First-principles data

## ThTi2O6 (space group C2/c)
r2SCAN results
ε_elec from r2SCAN: 5.24

## Sc7Au2Te2 (space group Imm2)
r2SCAN+rVV10 results
modulus of rigidity (G): 41 GPa
E: 105 GPa

## TiNbTc2 (211) surface (space group Fm-3m)
r2SCAN+rVV10 results
surface energy per unit area: 3.4 J m⁻²

## In2TeS5 (space group P1)
r2SCAN results
modulus of rigidity (G): 9 GPa
E: 23 GPa

## ScTiP (space group P4/nmm)
r2SCAN results
incompressibility: 126 GPa

## V7Cr (space group I4/mmm)
PBEsol results
modulus of rigidity (G): 33 GPa
E: 93 GPa

## columbite-type MgV2O6
r2SCAN results
modulus of rigidity (G): 67 GPa
E: 175 GPa

## Ca(OH)2-II
DD-RSH-CAM results
calculated band-gap energy: 8.7 eV